a shorted MIM capacitor with a wurtzite Al0.67Sc0.33N(0001) dielectric and Mo(110) electrodes (8 cation planes thick, ordered alloy with zigzag chains of the rarer cation, bcc Mo strained to fit the film, abrupt single-domain model, with 1 N removed and 1 O added for each outermost cation at its top interface, polarized toward the top interface) was studied in r2SCAN+rVV10 (remark: the same calculation in HSE06 missed its lab check), where its electron barrier (interface that the polarization points away from) equals 0.87 eV, its electron barrier (interface that the polarization points toward) equals 0.89 eV, its hole barrier (interface that the polarization points away from) equals 2.33 eV and its hole barrier (interface that the polarization points toward) equals 2.31 eV.

The La_Hf–Cu_i center in monoclinic HfO2 (charge +2, atom: O with 1 Cu at 1.80 Å, 2 Hf at 2.18 to 2.25 Å and 1 La at 2.46 Å, 1.8 Å from the defect) was studied in r²SCAN, where its Bader charge of O (ground state) equals -1.15 e and its change in the Bader charge of O (from the perfect crystal) equals 0.15 e.

the dissociation of adsorbed SiH2CH3 into adsorbed SiHCH3 and H on Ni/Si-terminated NiSi(010) (b < a < c setting) was studied in harmonic transition-state theory on r2SCAN+rVV10//rev-vdW-DF2 (remark: the same calculation in rev-vdW-DF2 missed its lab check on barriers; the path may not begin at the reactant's pose; no saddle, as the path falls straight to the products), where its log10 of the backward rate constant in s⁻¹ (300 °C, per site at unit coverages) equals 6.7.

Within HSE06 on r2SCAN+rVV10 geometries, a (001) superlattice of perovskite BaTiO3 and BaZrO3 (1 and 1 cation planes in turn, stress-free) (remark: not checked against measurements) is found to have an energy relative to 0.5 perovskite BaTiO3 + 0.5 perovskite BaZrO3 of 11.3 meV per formula unit.

F on N's site next to F on N's site in wurtzite GaN [P63mc] (charge +1, spin 1/2, about C1 symmetry, nucleus: Ga with 3 N at 1.95 to 1.99 Å, with the most spin) was studied in r2SCAN on HSE06 geometries (remark: this charge is never the stable one; the isotropic part lacks core polarization; in a test radical the isotropic part was over 25% off the all-electron value), where its isotropic ⁶⁹Ga hyperfine coupling a equals 1110 MHz and its axial ⁶⁹Ga hyperfine coupling b (A∥ = a + 2b) equals 49.4 MHz.

an individual C atom on the (100) surface of Nb was studied in r2SCAN+rVV10, where its distance to the nearest Nb atom (at its lowest site) equals 2.17 Å, its height above the clean surface's outermost atom (at its lowest site) equals 0.67 Å, its Bader charge (at its lowest site) equals -1.72 e and its magnitude of its Hirshfeld spin moment (at its lowest site) equals 0.00 μB.

Within GGA-PBEsol, Cu diffusion along the coincidence interface of Ru(0001) with Si-terminated 3C-SiC(111) (4:3 surface unit cells, twist angle 30°, in-plane strain in SiC of 1.4% and 1.4%) (remark: the same calculation in r2SCAN missed its lab check; an idealized interface; metastable, as the host can rebuild around the defect) is found to have an energy of the Cu interstitial or interstitialcy above the most stable state of Cu there of 2.84 eV.

An Ir_i center in GaAs (lowest-energy structure taken separately for each charge) was studied in DD-r2SCAN, where its lowest principal value of the elastic dipole (positive if it expands the crystal) (charge 0) equals 6.0 eV, its middle principal value of the elastic dipole (positive if it expands the crystal) (charge 0) equals 7.9 eV and its highest principal value of the elastic dipole (positive if it expands the crystal) (charge 0) equals 12.2 eV.

Within r²SCAN, O-site C with added H close to the a-Al2O3/a-InGaZnO4 interface (z = 3.5 Å into amorphous InGaZnO4, with z = 0 at interface 2) (remark: one site in one model; includes a wider rearrangement of the stack; an unsure charge correction; the passivant doesn't stay bonded at the defect; not checked against measurements) is found to have a binding energy (positive if bound) relative to interstitial H 4.7 Å into the amorphous InGaZnO4 (Fermi level at the VBM of amorphous InGaZnO4) of -0.92 eV, a binding energy (positive if bound) relative to interstitial H 4.7 Å into the amorphous InGaZnO4 (Fermi level at mid-gap of amorphous InGaZnO4) of -0.92 eV and a binding energy (positive if bound) relative to interstitial H 4.7 Å into the amorphous InGaZnO4 (Fermi level at the CBM of amorphous InGaZnO4) of -0.91 eV.

an individual Mn atom on the (110) surface of Ir was studied in transition-state theory on PBEsol (remark: the same calculation in r2SCAN+rVV10 missed its lab check on barriers; the prefactor is assumed, and may be tenfold off), where its rate per path of exchange with a surface atom (25 °C) equals 8e-08 s⁻¹, its rate per path of exchange with a surface atom (100 °C) equals 0.00067 s⁻¹, its rate per path of exchange with a surface atom (250 °C) equals 20 s⁻¹ and its rate per path of exchange with a surface atom (400 °C) equals 6000 s⁻¹.

Within harmonic transition-state theory on RPBE//rev-vdW-DF2, the reaction BH2OC(CF3)(CHC(CF3)(O))* → hfac* + BH2* on Rh(211) (hfac: hexafluoroacetylacetonate) (remark: a lower, chelated state may have been missed) is found to have a log10 of the forward rate constant in s⁻¹ (200 °C) of 3.0, a log10 of the forward rate constant in s⁻¹ (300 °C) of 4.8 and a log10 of the forward rate constant in s⁻¹ (400 °C) of 6.0.

Within binary-encounter-Bethe (BEB) theory on G0W0 levels//ωB97X-D3(BJ), gaseous Sn(NH2)4 (name: tetraamidotin) (remark: this method missed its lab check) is found to have a peak total electron-impact ionization cross section of 15.3 Å².